DFT results

With DFT (PBEsol), we obtain for the (10-10) surface of HfCrP (space group P-62m) (17.0 Å film) a work function of 4.0 eV.
With DFT (LDA), we obtain for tetragonal AgRuZrSc (110) (space group No. 99) (4.5 Å film) (remark: doubtful: it includes the strain energy of another functional's geometry) a surface energy of 1.5 J/m².
Calculations on Sc substituting for Sn in Au5Sn (space group R32) (1 in 4) with DFT (r2SCAN) yield a density of states within about 0.4 eV of the Fermi level of 0.299 states/eV per atom.
Calculations on orthorhombic NiNbTa (100) (space group No. 70) (6.3 Å film) with hybrid DFT (HSE06) (remark: doubtful: it includes the strain energy of another functional's geometry) yield a surface energy of 2.6 J/m².